Simulation summary

r2SCAN gives BaSrZrO4 in Cmcm, #63 an E_f of -3.42 eV atom⁻¹.

PET-OMat-S (machine-learned potential) predicts that the (001) surface of HfTiSi4 in P2/c (6.0 Å film) has a surface energy of 1.64 J m⁻².

PBEsol predicts that aluminum replacing gallium (site 3 of 4) in Ga6As5Sb in R3, #146 (substitution level 1/12) has a substitution energy of -0.24 eV.

vdW-DF-C09 predicts that the (11-20) surface of MgCdZnO3 in P3m1 (8.4 Å film) (remark: doubtful: it includes the strain energy of another functional's geometry) has a surface energy of 1.25 J m⁻².

LDA gives an ordered Sc0.5Al0.5N(110) slab in P4/mmm, #123 (film thickness 19.3 Å) a calculated minimum direct energy gap of 0.895 eV.

PBEsol predicts that a (110) film of TaC (thickness ~8 Å, Hf replacing the outermost Ta atoms) has a ⟨dNN⟩ of 2.160 Å, a z_max − z_min of the atomic positions of 6.173 Å and a minimum distance d_min from a substitution site to any atom in the rest of the slab of 2.157 Å.

PBEsol predicts that an ordered HfSi0.5Sn0.5(010) slab in P2_1/m, #11 (film thickness 5.9 Å) has a ⟨dNN⟩ of 2.637 Å, a slab thickness between the outermost nuclei of 4.798 Å and a minimum nearest-neighbour distance of 2.407 Å.

PBE gives a sheet of ordered W0.5Mo0.5Se2 in Pmma, #51 (3-layer-thick film) an electron affinity (EA) of 3.93 eV.

HSE06 gives ordered BaSe0.5S1.5 in P1, #1 (remark: doubtful: it includes the strain energy of another functional's geometry) a BaS2–BaSe2 mixing energy (C2/c endmembers as reference) of 10.93 meV per atom.

LDA gives a rutile GeO2(001) slab in P4_2/mnm, #136 (film thickness 4.3 Å) an ionization potential of 7.05 eV.

MACE-MPA-0 (machine-learned potential) gives a neutral hydrogen interstitial in LaYO3 in P1, #1 (relative to the pure elements, supercell of 30 atoms) a formation energy E_f of 0.66 eV.

MACE-MPA-0 (machine-learned potential) predicts that HfZrTi6Si8 in Cmmm, #65 (remark: doubtful: the cell and its end members may not have kept one structure) has a HfTi3Si4–ZrTi3Si4 mixing energy (Pmmm endmembers as reference) of -0.202 meV per atom.

LDA predicts that Pd2Ni5 in C2/m, #12 has an average DOS within approximately ±0.2 eV of the Fermi level of 1.687 states/eV per atom, a spin polarisation near the Fermi level of -79.61 % and a largest on-site spin moment of 0.704 μ_B.

PBEsol predicts that Cd6Se3TeS2 in Cm, #8 has a mass density of 5.466 g/cm3, a ⟨dNN⟩ of 2.587 Å, an a-axis lattice constant of 7.427 Å, a b-axis lattice constant of 12.88 Å, a unit-cell edge length c of 7.426 Å and a β (conventional cell) of 109.4 degrees.

PW91 predicts that ordered PbSe0.5S0.5 in P4/mmm, #123 (remark: doubtful: it includes the strain energy of another functional's geometry) has a PbSe–PbS mixing energy (Fm-3m endmembers as reference) of 12.68 meV per atom.

PBE+D3(BJ) gives ZrSnSe4 in P2/m an a-axis lattice constant of 5.973 Å, a b-axis lattice constant of 3.772 Å, a unit-cell edge length c of 6.705 Å, a mass density of 5.784 g/cm3, a ⟨dNN⟩ of 2.697 Å and a β (conventional cell) of 92.20 degrees.

LDA predicts that bismuth replacing sulfur (next to 3 Nb) in NbWS4 in P-6m2, #187 (substitution level 1/16) has an average DOS within approximately ±0.4 eV of the Fermi level of 0.305 states/eV per atom.

Experiment gives Bi2Te3 (R-3m) an electron affinity of 5.2 eV. r²SCAN+D4 gives a sheet of Bi2Te3 in R-3m, #166 (3-layer-thick film) an electron affinity (EA) of 4.35 eV.

PBE+D3 gives phosphorus replacing selenium (next to 1 Bi and 2 Sb) in BiSbSe2I2 in Pmn2_1, #31 (substitution level 1/8) (remark: doubtful: it includes the strain energy of another functional's geometry) a substitution energy of 1.74 eV.

PBEsol gives ScGaGeSiO7 in P1, #1 (remark: doubtful: the cell and its end members may not have kept one structure) a Sc2GeSiO7–Ga2GeSiO7 mixing energy (Cm endmembers as reference) of 1.385 meV per atom.

PBEsol predicts that CsCl-type SrCd has an average DOS within approximately ±0.4 eV of the Fermi level of 0.709 states/eV per atom.

PBEsol predicts that a neutral silicon antisite on the tungsten site (site 2 of 3) in WSiC2 in P3m1, #156 (48-atom simulation cell) has an average DOS within approximately ±0.4 eV of the Fermi level of 0.341 states/eV per atom.

SCAN predicts that carbon replacing silicon (next to 2 Ni, 4 Pd and 4 Si) in PdNiSi2 in Pmm2, #25 (25% C doping) has an average DOS within approximately ±0.4 eV of the Fermi level of 0.310 states/eV per atom.

PBEsol+D3(BJ) predicts that Bi3SbTe6 in Cm has a volume per atom of 32.0 A^3/atom.